crystal & symmetry & functional & remark & result \\
\hline
Al$_{10}$Ni$_3$CoTi$_2$ & Amm2 & EAM (force field) & doubtful: it relaxed to a cell whose proportions differ from the given one's by over 8% & Hill-averaged shear modulus G$_H$ 32.55 GPa; E$_{VRH}$ 84.94 GPa; largest normal-mode wavenumber at the simulation cell's Brillouin-zone center 320.6 cm⁻¹; excess enthalpy over a mechanical mixture of I4/mmm TiNi$_2$Al$_5$ and I4/mmm TiCo$_2$Al$_5$ 0.185 meV per atom; ν$_{VRH}$ 0.305; v$_L$ (polycrystal) 5.371 km s⁻¹ \\
In5N2PAs2 & R3m & PET-OMAD-S (machine-learned potential) & - & Hill-averaged shear modulus G$_H$ 28.04 GPa; E$_{VRH}$ 74.49 GPa; elastic constant C$_{11}$ 108.4 GPa; elastic constant C$_{12}$ 52.16 GPa; elastic constant C$_{13}$ 46.71 GPa; elastic constant C$_{33}$ 146.8 GPa \\
ZrInSeS & R3m & PET-OMat-S (machine-learned potential) & - & Hill-averaged shear modulus G$_H$ 15.40 GPa; E$_{VRH}$ 39.37 GPa; elastic constant C$_{11}$ 85.74 GPa; elastic constant C$_{12}$ 24.76 GPa; elastic constant C$_{13}$ 11.34 GPa; elastic constant C$_{33}$ 33.20 GPa \\
InAgCa$_2$Se$_4$ & I$\bar{4}$2m & hybrid DFT (HSE06) & - & Hill-averaged shear modulus G$_H$ 7.19 GPa; E$_{VRH}$ 20.29 GPa; elastic constant C$_{11}$ 43.61 GPa; elastic constant C$_{12}$ 36.08 GPa; elastic constant C$_{13}$ 34.86 GPa; elastic constant C$_{33}$ 44.76 GPa \\
Ni$_4$Co$_2$Fe & R3m & MACE-MPA-0 (machine-learned potential) & - & Hill-averaged shear modulus G$_H$ 94.14 GPa; E$_{VRH}$ 243.7 GPa; elastic constant C$_{11}$ 347.3 GPa; elastic constant C$_{12}$ 134.0 GPa; elastic constant C$_{13}$ 108.2 GPa; elastic constant C$_{33}$ 382.1 GPa \\
Al$_4$InP$_2$Sb$_3$ & Cm & PET-MAD-S 1.6+D3(BJ) (machine-learned potential) & - & Hill-averaged shear modulus G$_H$ 31.97 GPa; E$_{VRH}$ 81.53 GPa; largest normal-mode wavenumber at the simulation cell's Brillouin-zone center 404.4 cm⁻¹; ν$_{VRH}$ 0.275; empirical Vickers hardness estimate 4.828 GPa; v$_L$ (polycrystal) 4.977 km s⁻¹ \\
WCoNi2 & I4/mmm & PET-OMat-S (machine-learned potential) & - & Hill-averaged shear modulus G$_H$ 111.4 GPa; E$_{VRH}$ 290.0 GPa; elastic constant C$_{11}$ 344.1 GPa; elastic constant C$_{12}$ 226.4 GPa; elastic constant C$_{13}$ 171.2 GPa; elastic constant C$_{33}$ 361.9 GPa \\
CsCaHClF & Pmmm & HISS & - & Hill-averaged shear modulus G$_H$ 18.99 GPa; E$_{VRH}$ 47.41 GPa; ν$_{VRH}$ 0.248; v$_L$ (polycrystal) 4.239 km s⁻¹; v$_t$ (polycrystal) 2.453 km s⁻¹; Debye temperature from elastic constants 280.9 K \\
Mg2Pt4Pd2B & I4/mmm & PET-OMAD-S (machine-learned potential) & - & Hill-averaged shear modulus G$_H$ 57.89 GPa; E$_{VRH}$ 156.0 GPa; elastic constant C$_{11}$ 270.3 GPa; elastic constant C$_{12}$ 138.9 GPa; elastic constant C$_{13}$ 118.7 GPa; elastic constant C$_{33}$ 244.5 GPa \\
Al$_4$Pt$_2$Ru & R$\bar{3}$m & PET-MAD-S 1.6 (machine-learned potential) & - & Hill-averaged shear modulus G$_H$ 80.38 GPa; E$_{VRH}$ 205.6 GPa; elastic constant C$_{11}$ 271.9 GPa; elastic constant C$_{12}$ 102.8 GPa; elastic constant C$_{13}$ 95.94 GPa; elastic constant C$_{33}$ 260.7 GPa \\
ZnCd$_3$Se$_3$Te & Cm & Stillinger-Weber (force field) & - & Hill-averaged shear modulus G$_H$ 28.48 GPa; E$_{VRH}$ 72.84 GPa; ν$_{VRH}$ 0.279; v$_L$ (polycrystal) 4.028 km s⁻¹; v$_t$ (polycrystal) 2.231 km s⁻¹; Debye temperature from elastic constants 244.2 K \\
Ge$_5$SSe$_3$Te & R3m & PET-OMat-S (machine-learned potential) & - & Hill-averaged shear modulus G$_H$ 18.91 GPa; E$_{VRH}$ 47.79 GPa; elastic constant C$_{11}$ 77.94 GPa; elastic constant C$_{12}$ 23.97 GPa; elastic constant C$_{13}$ 24.67 GPa; elastic constant C$_{33}$ 31.61 GPa \\
VSnO4 & Cmmm & hybrid DFT (HSE06) & - & Hill-averaged shear modulus G$_H$ 122.9 GPa; E$_{VRH}$ 315.6 GPa; maximum site-projected spin moment 0.876 μB; ν$_{VRH}$ 0.284; v$_L$ (polycrystal) 8.251 km s⁻¹; v$_t$ (polycrystal) 4.533 km s⁻¹ \\
ZnCd$_4$STe$_4$ & R3m & PET-OMAD-S (machine-learned potential) & - & Hill-averaged shear modulus G$_H$ 15.32 GPa; E$_{VRH}$ 41.18 GPa; elastic constant C$_{11}$ 67.69 GPa; elastic constant C$_{12}$ 32.50 GPa; elastic constant C$_{13}$ 29.79 GPa; elastic constant C$_{33}$ 76.76 GPa \\
Co$_2$RhIr$_3$Ru$_4$ & C2 & PET-OMat-S (machine-learned potential) & - & Hill-averaged shear modulus G$_H$ 170.9 GPa; E$_{VRH}$ 423.2 GPa; largest normal-mode wavenumber at the simulation cell's Brillouin-zone center 231.7 cm⁻¹; excess enthalpy over a mechanical mixture of Immm Ru$_2$Rh$_2$Co and Immm Ru$_2$Ir$_2$Co -3.433 meV per atom; ν$_{VRH}$ 0.238; v$_L$ (polycrystal) 5.790 km s⁻¹ \\
CaGeSeO$_6$ & P312 & DFT (PBEsol) & - & Hill-averaged shear modulus G$_H$ 64.11 GPa; E$_{VRH}$ 163.6 GPa; elastic constant C$_{11}$ 287.8 GPa; elastic constant C$_{12}$ 117.2 GPa; elastic constant C$_{13}$ 56.47 GPa \\
Zn$_8$Hg$_2$S$_2$Te$_5$Se$_3$ & C2 & Stillinger-Weber (force field) & - & Hill-averaged shear modulus G$_H$ 26.86 GPa; E$_{VRH}$ 71.25 GPa; largest normal-mode wavenumber at the simulation cell's Brillouin-zone center 411.5 cm⁻¹; excess enthalpy over a mechanical mixture of I$\bar{4}$m2 HgZn$_4$SSe$_4$ and I$\bar{4}$m2 HgZn$_4$STe$_4$ 8.520 meV per atom; ν$_{VRH}$ 0.327; v$_L$ (polycrystal) 4.179 km s⁻¹ \\
TlK$_2$PO$_4$ & Imm2 & MACE-MPA-0 (machine-learned potential) & - & Hill-averaged shear modulus G$_H$ 11.71 GPa; E$_{VRH}$ 31.33 GPa; ν$_{VRH}$ 0.337; v$_L$ (polycrystal) 3.330 km s⁻¹; v$_t$ (polycrystal) 1.650 km s⁻¹; Debye temperature from elastic constants 209.5 K \\
Ba3EuH4Cl4 & I4mm & DFT (r2SCAN) & - & Hill-averaged shear modulus G$_H$ 20.16 GPa; E$_{VRH}$ 51.19 GPa; largest normal-mode wavenumber at the simulation cell's Brillouin-zone center 916.2 cm⁻¹; maximum site-projected spin moment 6.836 μB; excess enthalpy over a mechanical mixture of P4/nmm EuHCl and P4/nmm BaHCl 14.52 meV per atom; ν$_{VRH}$ 0.270 \\
In$_2$SeS & P6$_3$mc & PET-OMat-S+D3(BJ) (machine-learned potential) & - & Hill-averaged shear modulus G$_H$ 15.85 GPa; E$_{VRH}$ 40.60 GPa; elastic constant C$_{11}$ 69.90 GPa; elastic constant C$_{12}$ 26.00 GPa; elastic constant C$_{13}$ 15.80 GPa; elastic constant C$_{33}$ 38.48 GPa \\
IrCo$_3$Sb$_4$P$_4$ & P1 & PET-OMat-S+D3(BJ) (machine-learned potential) & - & Hill-averaged shear modulus G$_H$ 89.44 GPa; E$_{VRH}$ 222.2 GPa; largest normal-mode wavenumber at the simulation cell's Brillouin-zone center 454.4 cm⁻¹; excess enthalpy over a mechanical mixture of P21/c IrSbP and P21/c CoSbP 17.57 meV per atom; ν$_{VRH}$ 0.242; v$_L$ (polycrystal) 5.669 km s⁻¹ \\
Sr$_4$Ba$_2$N$_3$H$_3$ & C2/m & hybrid DFT (HSE06) & - & Hill-averaged shear modulus G$_H$ 22.13 GPa; E$_{VRH}$ 55.50 GPa; excess enthalpy over a mechanical mixture of P$\bar{3}$m1 Ba$_2$NH and P$\bar{3}$m1 Sr$_2$NH 4.233 meV per atom; ν$_{VRH}$ 0.254; v$_L$ (polycrystal) 3.871 km s⁻¹; v$_t$ (polycrystal) 2.223 km s⁻¹ \\
Ga$_6$Pd$_4$Ca & P$\bar{6}$m2 & PET-OMat-S (machine-learned potential) & - & Hill-averaged shear modulus G$_H$ 16.73 GPa; E$_{VRH}$ 47.36 GPa; elastic constant C$_{11}$ 110.3 GPa; elastic constant C$_{12}$ 84.94 GPa; elastic constant C$_{13}$ 87.25 GPa; elastic constant C$_{33}$ 102.9 GPa \\
FeBe$_4$Si & F$\bar{4}$3m & PET-OMat-S (machine-learned potential) & - & Hill-averaged shear modulus G$_H$ 164.2 GPa; E$_{VRH}$ 371.0 GPa; elastic constant C$_{11}$ 421.2 GPa; elastic constant C$_{12}$ 39.74 GPa; elastic constant C$_{44}$ 148.6 GPa; ν$_{VRH}$ 0.130 \\
SnCa$_2$SiO$_6$ & C2/m & B3LYP & - & Hill-averaged shear modulus G$_H$ 91.26 GPa; E$_{VRH}$ 230.5 GPa; largest normal-mode wavenumber at the simulation cell's Brillouin-zone center 746.0 cm⁻¹; ν$_{VRH}$ 0.263; v$_L$ (polycrystal) 7.637 km s⁻¹; v$_t$ (polycrystal) 4.332 km s⁻¹ \\
Ga$_2$GeS & I$\bar{4}$2d & DFT (PBEsol) & - & Hill-averaged shear modulus G$_H$ 33.65 GPa; E$_{VRH}$ 85.92 GPa; elastic constant C$_{11}$ 92.20 GPa; elastic constant C$_{12}$ 52.41 GPa; elastic constant C$_{13}$ 47.81 GPa \\
Pd$_5$V$_4$ & I4/mmm & MACE-MPA-0 (machine-learned potential) & - & Hill-averaged shear modulus G$_H$ 59.77 GPa; E$_{VRH}$ 159.2 GPa; elastic constant C$_{11}$ 246.3 GPa; elastic constant C$_{12}$ 104.2 GPa; elastic constant C$_{13}$ 137.6 GPa; elastic constant C$_{33}$ 176.8 GPa \\
AgTeCl$_2$F$_4$ & I4/mmm & PET-MAD-S 1.6 (machine-learned potential) & - & Hill-averaged shear modulus G$_H$ 10.40 GPa; E$_{VRH}$ 28.81 GPa; largest normal-mode wavenumber at the simulation cell's Brillouin-zone center 472.7 cm⁻¹; ν$_{VRH}$ 0.385 \\
GaPd$_4$Y$_5$ & P4/mmm & PET-OMat-S (machine-learned potential) & - & Hill-averaged shear modulus G$_H$ 32.47 GPa; E$_{VRH}$ 86.04 GPa; elastic constant C$_{11}$ 124.3 GPa; elastic constant C$_{12}$ 60.34 GPa; elastic constant C$_{13}$ 61.77 GPa; elastic constant C$_{33}$ 121.0 GPa \\
AgZn2GaS2Se2 & Cm & SevenNet-0 (machine-learned potential) & - & Hill-averaged shear modulus G$_H$ 17.86 GPa; E$_{VRH}$ 48.30 GPa; ν$_{VRH}$ 0.352; v$_L$ (polycrystal) 4.048 km s⁻¹; v$_t$ (polycrystal) 1.934 km s⁻¹; Debye temperature from elastic constants 227.5 K \\
AlCuNi$_2$ & I$\bar{4}$m2 & EAM (force field) & - & Hill-averaged shear modulus G$_H$ 32.65 GPa; E$_{VRH}$ 85.91 GPa; elastic constant C$_{11}$ 95.06 GPa; elastic constant C$_{12}$ 61.40 GPa; elastic constant C$_{13}$ 70.30 GPa; elastic constant C$_{33}$ 110.5 GPa \\
Ru$_3$Ti$_2$Zr & P4/mmm & PET-MAD-S 1.6 (machine-learned potential) & - & Hill-averaged shear modulus G$_H$ 75.91 GPa; E$_{VRH}$ 193.9 GPa; elastic constant C$_{11}$ 316.2 GPa; elastic constant C$_{12}$ 53.61 GPa; elastic constant C$_{13}$ 67.72 GPa; elastic constant C$_{33}$ 296.6 GPa \\